First-principles data

Within MACE-MPA-0 (machine-learned potential), FeCo2Ni4Au (Pmm2, orthorhombic) (+1% biaxial strain in the (100) plane) is found to have an E_strained − E_unstrained of 1.694 meV/atom and an average in-plane stress (σ_xx + σ_yy)/2 (tensile > 0) of 2.181 GPa.
Within GFN1-xTB (tight binding), Ti5C2N3 (R-3m) (+2% biaxial strain in the (0001) plane, other dimensions held) is found to have an E_strained − E_unstrained of 14.01 meV/atom and an average in-plane stress (σ_xx + σ_yy)/2 (tensile > 0) of 10.44 GPa.